First-principles data

With LDA, we obtain for a (010)-oriented surface of monoclinic ordered In0.25Al0.75P in Cm (3.9 Å thick) a calculated direct gap E_g,dir of 2.286 eV.
With HSE06, we obtain for a (010)-oriented surface of orthorhombic VAgK2S4 in Fddd (9.6 Å thick) a calculated direct gap E_g,dir of 1.667 eV.
Calculations on the (110) surface of Sr2MgBi2 in Cmc21 (18.8 Å film) with HISS yield a calculated direct gap E_g,dir of 1.005 eV.
Calculations on the (11-20) surface of In3Al2N4As in R3m (3.5 Å film) with PBEsol yield a calculated direct gap E_g,dir of 1.578 eV.